Calculated properties

compound; symmetry; system; functional; remark; result
platinum dialuminide; No. 225; interstitial B atom (B(i)), B pushes one Pt aside and takes its lattice position, B2H6/H2 atmosphere at 1 bar of each gas, barring compound formation; r2SCAN+rVV10 on rescaled r2SCAN geometries; "not checked against measurements; the lowest interstitial has a host atom off its site, which may take a high barrier to reach; in the undisturbed crystal it would dissolve less, bind to vacancies much more strongly and perhaps move faster; beyond the dilute limit, so only a formal value"; log10 of the boron solubility (atoms per host atom) at 800 °C 0.6
tantalum; No. 229; one boron atom captured by a single vacancy, equilibrium vacancies, 1 bar B2H6 + 1 bar H2, compound formation excluded; r²SCAN; "not checked against measurements; beyond the dilute limit, so only a formal value"; log10 of the boron solubility (atoms per host atom) at 800 °C -0.9
iridium oxide; No. 136; interstitial B atom (B(i)), B2H6/H2 atmosphere at 1 bar per gas, in the absence of compound formation; r²SCAN; "not checked against measurements; beyond the dilute limit, so only a formal value"; "log10 of the boron solubility (atoms per host atom) at 100 °C 13.1; log10 of the boron solubility (atoms per host atom) at 400 °C 9.4; log10 of the boron solubility (atoms per host atom) at 800 °C 7.7"